First-principles data

crystal, space group, method, bulk modulus B [GPa]
uranyl selenite, P2_1/m, r²SCAN+D4, 32
SnV11S16, P2/m, r²SCAN, 74
FeAl(AsO4)2, C2, r²SCAN+U, 13
Li2Pt2Ti2O9, P-3c1, r²SCAN, 123
BaAu2SnSe4, Pban, r²SCAN, 25
CsSc4Se6, C2/m, r²SCAN, 45
CdAl2SiP4, Pmn2_1, r²SCAN, 87
Fe26Pt3, R-3m, r²SCAN, 185